Computed values

Formula; Space group; Case; Method; Remark; Result; experimental value
monoclinic K2TlInO4; No. 10; Cd_Tl defect, sublattice concentration 1/6; LDA; doubtful: it includes the strain energy of another functional's geometry; ΔE_sub 0.7 eV; -
orthorhombic Zr2TiGeO8; No. 35; neutral V_Zr defect (site 2 of 2), 24-atom supercell, elemental reference states; LAK; doubtful: it includes the strain energy of another functional's geometry; defect formation energy 16.7 eV; -
bridgmanite (magnesium metasilicate); No. 62; Na_Mg defect, sublattice concentration 1/8; CAM-B3LYP; -; "calculated largest gap near E_F 6.597 eV; total spin magnetic moment of the cell 1 μ_B; largest on-site spin moment 0.669 μ_B"; undoped MgSiO3 (enstatite, Pbca): band gap 8.8 eV (300 K, normal-incidence specular reflectance)
tetragonal NaLiPo; No. 129; Zn_Li defect, sublattice concentration 1/8; r2SCAN; -; "a 4.647 angstrom; lattice constant c 7.616 angstrom; mean distance between the dopant and its 4 nearest neighbours 2.948 angstrom; per-atom volume change ΔV/V_0 1.253 %"; -
tetragonal Ag2GaSnSe4; No. 82; Li_Ag defect (site 1 of 2), sublattice concentration 1/10; PBEsol; -; average DOS within approximately ±0.4 eV of the Fermi level 0.305 states/eV per atom; -
AuSnSb; P213; Se substituting for Sb, 1 in 8; PBEsol; -; ΔE_sub -0.3 eV; -
tetragonal NiCu8; No. 139; -; PBEsol; -; compression modulus 176 GPa; -
hexagonal ScAuIn; No. 194; (11-20) surface, 9.5 Å thick film; HISS; -; WF 4.3 eV; -
TaNb2Co9; -; (0001) film, about 12 Å thick (on the ordered crystal's own axes), with Pt for the outermost Co; PBEsol; -; calculated band gap 0.0 eV; -
monoclinic ZrTi2Te4; No. 12; -; TASK; -; average DOS within approximately ±0.2 eV of the Fermi level 0.645 states/eV per atom; -
TiMnFeAl; F-43m; Sn substituting for Al, 1 in 8; PBEsol; -; "average DOS within approximately ±0.4 eV of the Fermi level 0.859 states/eV per atom; spin polarization ratio near the Fermi energy -75.74 %; total spin magnetic moment of the cell 14.76 μ_B; largest on-site spin moment 1.548 μ_B"; -
orthorhombic Ag2Cu; No. 69; (001) surface, 16.4 Å thick film; EAM (force field); -; surface energy 0.9 J m-2; -
tetragonal Nb2Ir2In; No. 127; (100) surface, 3.8 Å thick film; PBEsol; -; average DOS within approximately ±0.2 eV of the Fermi level 0.972 states/eV per atom; -
Ta2Al3; Fdd2; -; LDA; doubtful: it includes the strain energy of another functional's geometry; heat of formation -0.2 eV atom⁻¹; Ta2Al3 (phase not stated): formation enthalpy -94.6 kJ/mol, or -0.196 eV/atom (298 K, Knudsen effusion mass spectrometry)
FeB-type LaSi; Pnma; (001) surface, 6.0 Å film; r2SCAN; -; "mean nearest-neighbor separation 2.711 angstrom; extent of the slab's atomic coordinates along the surface normal 4.411 angstrom; shortest interatomic contact 2.475 angstrom"; -
bcc vanadium; -; -; HSE12s; -; average DOS within approximately ±0.4 eV of the Fermi level 1.369 states/eV per atom; -
trigonal PtCuAl; No. 164; (11-20) surface, 6.4 Å thick film; vdW-DF2; doubtful: it includes the strain energy of another functional's geometry; surface energy 0.8 J m-2; -
tetragonal Hg3Zn2Te5; No. 119; -; MACE-MPA-0 (machine-learned potential); -; "polycrystalline shear modulus in the Voigt-Reuss-Hill approximation 15.82 GPa; VRH-averaged elastic modulus E 41.64 GPa; C11 64.17 GPa; C12 16.57 GPa; C13 31.56 GPa; C33 51.81 GPa"; -
monoclinic In5GaSb6; No. 5; (100) surface, 13.7 Å thick film; r2SCAN; -; calculated lowest direct band-gap energy E_dir 0.757 eV; -
NbTi5Si6; Immm; neutral Ti vacancy (site 2 of 3), 24-atom cell, from the pure elements; r2SCAN; -; defect formation energy 1.9 eV; -
Ca2GaBi4; I4/mmm; neutral Ca-on-Bi antisite, 28-atom cell, from the pure elements; HSE06; doubtful: it includes the strain energy of another functional's geometry; defect formation energy -0.2 eV; -
trigonal Ti3TaAl2C2; No. 156; -; PBEsol; -; calculated band gap 0.0 eV; -
trigonal Ta3Nb2CrC6; No. 156; Ni_Cr defect, sublattice concentration 1/4; optPBE-vdW; -; "average DOS within approximately ±0.4 eV of the Fermi level 0.408 states/eV per atom; spin polarization ratio near the Fermi energy -2.03 %; largest on-site spin moment 1.970 μ_B"; -
θ-Al2O3; C2/m; Cr substituting for Al (6-fold site), 1 in 12; r2SCAN; -; total spin magnetic moment of the cell 3 μ_B; -
orthorhombic Rh12TiAl3; No. 42; -; PET-MAD-S 1.6 (machine-learned potential); -; volume per atom 14 Å³ per atom; -
orthorhombic Fe3Ru5Co2Ni4; No. 38; -; r2SCAN; -; "average DOS within approximately ±0.4 eV of the Fermi level 1.128 states/eV per atom; spin polarization ratio near the Fermi energy -6.87 %; largest on-site spin moment 3.031 μ_B"; -
InGa4Bi; -; (11-20)-cut slab, roughly 7 angstroms thick; HSE06; -; WF 4.0 eV; -
post-perovskite sodium zinc fluoride; -; -; SCAN+rVV10; -; "calculated largest gap near E_F 4.847 eV; calculated HOMO-LUMO energy gap ΔE_HL 4.847 eV"; -
Fe2PdNi6; -; (001) film, about 7 Å thick (on the ordered crystal's own axes), with Co for the outermost Ni; HSE06; doubtful: the cells may be in different spin or electronic states, so their differences needn't come from the stated change; "average DOS within approximately ±0.2 eV of the Fermi level 0.258 states/eV per atom; spin polarization ratio near the Fermi energy -17.44 %; largest on-site spin moment 3.376 μ_B"; -
monoclinic CuCo2Ge2; No. 13; -; r2SCAN; -; "a 3.829 angstrom; b lattice parameter 6.628 angstrom; lattice constant c 4.958 angstrom"; -
monoclinic KRhSeS; No. 12; -; r2SCAN; -; compression modulus 64 GPa; -
hexagonal ScZrIn; No. 194; (10-10) surface, 4.3 Å thick film; r2SCAN; -; calculated band gap 0.0 eV; -